At the r2SCAN+rVV10 level, C₁₆H₂₂Cl₂N₂O₆PdS₂ in No. 2 shows an electrons per atom (filled shells, N 2p) of 3.3, a band centre from the valence band top (filled shells, N 2p) of -5.14 eV, an electrons per atom (filled shells, H 1s) of 0.6, a band centre from the valence band top (filled shells, H 1s) of -5.56 eV, an electrons per atom (filled shells, Pd 4d) of 8.7 and a band centre from the valence band top (filled shells, Pd 4d) of -1.62 eV. At the DFT (r2SCAN) level, MgCuAs₂ in No. 69 shows a mean Bader basin volume (Mg) of 6.3 Å³, a mean Bader basin volume (Cu) of 13.5 Å³ and a mean Bader basin volume (As) of 26.2 Å³.